Calculated properties

crystal  space group  case  functional  energy barrier for 3D migration [eV]
Mg30FeCrO32  Pmmm  Mg migration by the vacancy mechanism, charge: 2, path: the easiest that leads in all three directions  r2SCAN+U on a learned potential's paths  2.27